Calculated properties

the Σ9 (221)[1-10] symmetric tilt grain boundary in fluorite CoSi2 with W at the Si site (solute coverage 0.79 atoms/nm²) was studied in DFT (PBEsol) (remark: not checked against measurements), where its ΔE_seg, most stable site, referenced to the like site in bulk CoSi2 (negative for binding) equals -1.06 eV.